Calculated properties

Within DD-PBE0 on HSE06 geometries, Mg on In's site next to Si on In's site in bixbyite In2O3 (Ia-3) (charge +1, spin 1/2, on the In site with 6 O at a mean 2.18 Å and the In site with 6 O at a mean 2.19 Å, about C1 symmetry, nucleus: In with 6 O at 2.12 to 2.29 Å, 2.24 Å from the atom with the most spin) (remark: a lower, rearranged state exists) is found to have a quadrupole coupling eQVzz/h of ¹¹⁵In of 164 MHz and a net spin on the atom (in its Voronoi cell) of -0.005 electrons.